Calculated properties

[r2SCAN meta-GGA] W substituting for Si at the coincidence interface of C54 TiSi2(001) with Ru(0001), most stable site, one solute atom per 0.79 nm², matched at 1:3 surface cells, rotated by 29.9°, Ru strained by 2% and 1.4%, with a the shortest axis and c the longest (remark: an idealized interface, with no sites tried inside the Ru): nearest Si neighbor distance of the W solute = 2.54 Å, nearest Ti neighbor distance of the W solute = 2.60 Å, nearest Ru neighbor distance of the W solute = 2.62 Å, Bader charge of the W solute = -0.01 e, Voronoi cell volume of the W solute = 13.9 Å³
[rev-vdW-DF2] CH₃CH(CH₂)O* dissociation to CH₃CHCH₂* + O* on the Ti₅Si₃(0001) surface exposing both Si and Ti (remark: this method missed its lab check; the program warned about an electronic state; no saddle, as the path falls straight to the products): E_max(proposed path) − E(adsorbed reactant) = 0.02 eV
[LAK with a full core hole on r2SCAN geometries] amorphous In-Ga-Zn oxide (In:Ga:Zn = 2:2:1), O atom (neighbours Zn at 1.91 Å (which has 4 O), Zn at 1.95 Å (5 O), In at 2.05 Å (5 O)), defect-free, quenched sample 5, rearranged to a lower form, 1 eV broadening, energy scale calibrated to ZnO's measured peak (remark: not checked against measurements; a learned potential made the glass): maximum cross-section σ_max of the 1st of 4 O K-edge absorption peaks = 0.85 Mb, O K-edge XAS peak cross-section (peak 2 of 4) = 0.72 Mb, absolute height of the 3rd of 4 oxygen K-edge absorption peaks = 0.58 Mb, σ_peak (O K-edge, peak 4 of 4) = 0.38 Mb
[r2SCAN meta-GGA] near-interface Ga vacancy, HfO₂ on (0001) GaN, d = 6.1 Å from interface 1 into GaN, (0001) Ga-face of GaN abutting HfO₂, NN: 4 N (remark: one site in one model; not converged with the cell's size; the same calculation in HSE06 missed its lab check): energy of the -1/-3 transition level relative to the valence-band edge of GaN = 1.27 eV
[HSE06 hybrid DFT] O vacancy with added S near the interface of SiO₂ on Si₀.₇₅Ge₀.₂₅(001) strained to Si, 0.3 angstroms inside the Si₀.₇₅Ge₀.₂₅ from interface 1 (remark: one site in one model; not checked against measurements): passivation reaction energy (negative if exothermic) exchanging atoms with orthorhombic S8 (Fermi level at mid-gap of Si0.75Ge0.25) = -1.84 eV, passivation reaction energy (negative if exothermic) from H2S, releasing H2 (Fermi level at mid-gap of Si0.75Ge0.25) = -1.42 eV
[HSE06 hybrid DFT] rhombohedral AlLaO₃ [R3̄c, No. 167], antimony atom occupying an aluminum lattice site (SbAl), spin-polarized, total moment 1 μB at charge state +1 and 0 μB at charge state 0 (remark: one charge is never the lowest (negative U); such energies were too low in their lab check): vertical absorption energy for exciting an electron from the defect at charge 0 to the conduction band = 3.15 eV, vertical optical emission energy, defect to valence band, charge 0 before capture = 2.32 eV
[DD-PBE0 on HSE06 geometries] hafnon (HfSiO₄), cobalt atom occupying a hafnium lattice site (CoHf), charge state -3, spin S = 1, roughly C2v local symmetry: total cobalt spin population = 1.95 electrons, total hafnium spin population = -0.01 electrons, total oxygen spin population = 0.06 electrons, total silicon spin population = 0.00 electrons
[r2SCAN+rVV10] fluorinated wurtzite ZnO(10-10), with 11.9 F per nm², band of the antisymmetric Zn-F stretch of F bonded to three Zn (mixed with the skeletal bend at Zn bonded to four F and O; skeletal bend at Zn bonded to two F and two O; 10 modes per cell), 1.3 nm² cell (remark: such values missed their lab check in r2SCAN+rVV10; less sure, as it couples to atoms that were held): intensity-weighted harmonic frequency ΣI_iω_i/ΣI_i = 374 cm-1
[transition-state theory with Eckart tunneling on PW6B95-D3(BJ)//ωB97X-D3(BJ)] addition reaction MoOCl₄ + HCOOH → Mo(HCOO)(OH)Cl₄ in the gas phase (remark: not checked against measurements; may be far slower at low pressure): log10 k at 100 °C (high-pressure limit, k in cm³ molecule⁻¹ s⁻¹) = -28.0, log10 k at 200 °C (high-pressure limit, k in cm³ molecule⁻¹ s⁻¹) = -25.1, log10 k at 300 °C (high-pressure limit, k in cm³ molecule⁻¹ s⁻¹) = -23.2, log10 k at 400 °C (high-pressure limit, k in cm³ molecule⁻¹ s⁻¹) = -21.8
[DFT (PBEsol)] cubic Al₂Pt [Fm3̄m, No. 225], randomly placed Pt atoms on Al sites, 9% of Al sites, equivalent to 5.8 per 100 total lattice sites: root-mean-square displacement of atoms from their ideal lattice positions = 0.11 Å, maximum principal strain across cells, referenced to the volume-matched perfect crystal, with an uncertainty of up to 2 percentage points = 0.7 %
[DFT-LDA] polar o-HfO₂ co-doped on the cation sublattice with Si (3.12%) and Ti (3.12%), zero stress, single Hf₃₀SiTiO₆₄ SQS, homogeneous polarization switching via Pbcm, O ions crossing the cation planes (remark: not checked against measurements): ferroelectric switching barrier = 158.0 meV per formula unit, total energy change on polarization reversal with the dopant configuration frozen = -1.1 meV per formula unit, ½ΔP on switching, c-axis component = 72.6 μC cm⁻²
[HSE06 hybrid DFT] HfZrO4 [Cmmm], Re on Hf's site: nearest-neighbour distance d_NN of Re (neighbour: O), charge 0 = 2.04 Å, off-center displacement of Re (charge state 0) = 0.00 Å, nearest-neighbour distance d_NN of Re (neighbour: O), charge -1 = 2.06 Å, off-center displacement of Re (charge state -1) = 0.00 Å, nearest-neighbour distance d_NN of Re (neighbour: O), charge -2 = 2.05 Å, off-center displacement of Re (charge state -2) = 0.16 Å